DFT results

BLYP predicts that a (10-10) film of Hf2Mn3Fe (about 12 Å thick (on the ordered crystal's own axes), with Ti for the outermost Mn) has a magnetic moment of 0.42 μB/atom.